First-principles data

* Au1 Sb4 Y2 (space group #115): r2SCAN+rVV10 electronic DOS at the Fermi energy 0.38 per eV per atom
* Ca3 Ga1 Pd8 (space group #160): r²SCAN electronic DOS at the Fermi energy 0.40 per eV per atom
* ZrNi3As2 (space group C2/m): r²SCAN electronic DOS at the Fermi energy 0.49 per eV per atom
* Ga1 Zn1 Zr1 (space group #62): r²SCAN electronic DOS at the Fermi energy 0.31 per eV per atom
* Ga1 Nb2 Ni3 (space group #194): r²SCAN electronic DOS at the Fermi energy 0.90 per eV per atom
* Ba2 Cu1 Ga7 (space group #99): r²SCAN electronic DOS at the Fermi energy 0.30 per eV per atom
* Ga2 Ta2 Y1 (space group #139): r²SCAN electronic DOS at the Fermi energy 0.66 per eV per atom
* Au1 Cu2 Ge1 Se4 (space group #121): r²SCAN electronic DOS at the Fermi energy 0.62 per eV per atom
* Ba1 In7 (space group #123): r²SCAN electronic DOS at the Fermi energy 0.31 per eV per atom
* Na3 Pu1 Te6 Ti2 (space group #12): r2SCAN+rVV10 electronic DOS at the Fermi energy 0.054 per eV per atom
* Sc6ZnBi2 (space group P-62m): r²SCAN electronic DOS at the Fermi energy 0.49 per eV per atom
* Ca2Co2RhIr2B4 (space group Fmmm): r²SCAN electronic DOS at the Fermi energy 0.41 per eV per atom
* Co1 La4 Pd1 (space group #15): r²SCAN electronic DOS at the Fermi energy 0.88 per eV per atom
* As1 I1 Pb2 (space group #166): r2SCAN+rVV10 electronic DOS at the Fermi energy 0.033 per eV per atom
* Pt1 Sn1 V6 (space group #200): r²SCAN electronic DOS at the Fermi energy 1.03 per eV per atom
* Ag1 Ni2 Sc2 (space group #127): r²SCAN electronic DOS at the Fermi energy 0.74 per eV per atom
* B8 Fe1 V11 (space group #10): r²SCAN electronic DOS at the Fermi energy 0.36 per eV per atom
* Hf5ZrC4 (space group C2/m): r²SCAN electronic DOS at the Fermi energy 0.58 per eV per atom
* Ge1 Pt1 Y1 (space group #44): r²SCAN electronic DOS at the Fermi energy 0.30 per eV per atom
* Al1 Mo1 (space group #227): r²SCAN electronic DOS at the Fermi energy 0.23 per eV per atom
* Ir1 Rh2 Zn9 (space group #2): r²SCAN electronic DOS at the Fermi energy 0.36 per eV per atom
* In9 Sr11 Zn4 (space group #65): r²SCAN electronic DOS at the Fermi energy 0.48 per eV per atom
* Bi1 Sr1 Y1 (space group #139): r2SCAN+rVV10 electronic DOS at the Fermi energy 0.54 per eV per atom
* Hf1 Ru4 Sc3 (space group #166): r²SCAN electronic DOS at the Fermi energy 0.62 per eV per atom